Calculated properties

According to r²SCAN+U, TlV(SO4)2 (space group R-3) has a V atomic magnetic moment μ(V) of 1.58 μB.
At the DFT-r2SCAN level, Zr6MnTe2 (space group P-62m) shows a Mn atomic magnetic moment μ(Mn) of 2.75 μB.
According to r²SCAN+U, monoclinic Ba₂CePuO₆ (space group P2₁/c) has a Ce atomic magnetic moment μ(Ce) of 0.03 μB and a Pu atomic magnetic moment μ(Pu) of 3.55 μB.
According to DFT-r2SCAN, triclinic Ag₈CuF₆ (space group P1̄) has a Cu atomic magnetic moment μ(Cu) of 0.74 μB.